## silicon, Zn-vacancy complex (V_Si–Zn_Si), net spin 0 μB at charge 0 and 1 μB at charge -1
hybrid DFT (HSE06) results
remark: it has rearranged away from the named sites
acceptor ionization energy (0/-): 0.71 eV
(0/-) CTL below the CBM: 0.43 eV

## the reaction Mo(CH3)I3* + H* → MoI3* + CH4* on Mo(110)
RPBE//rev-vdW-DF2 results
remark: this method puts whole depositions too far uphill; a bond is so stretched that an adsorbate may be little more than its pieces
ΔrE for separately adsorbed species: -0.22 eV

## adsorbed Co(CO)2(NO) on the Si-terminated (111) surface of CoSi2 at a preadsorbed Si coverage of 16.1 atoms nm⁻², 1.12 nm² cell
r²SCAN+rVV10//rev-vdW-DF2 results
remark: the same calculation in rev-vdW-DF2 missed its lab check on clean surfaces
reaction energy of formation from solid cobalt and the gases CH4, H2O, NH3 and H2: 6.82 eV

## amorphous phase of InGaZnO4 (3 K/ps quench), Ga atom (bonded to 4 O; 2.80 Å from the defect) at interstitial H (charge -1; as H on metal; nearest metals Zn at 1.6 Å, Zn at 1.8 Å, Ga at 2.8 Å, Ga at 3.0 Å and In at 3.1 Å)
LAK on r²SCAN geometries results
remark: such values missed their lab check; a learned potential made the glass; usually not the lowest form at this charge
NQCC C_Q for Ga-71: 27.0 MHz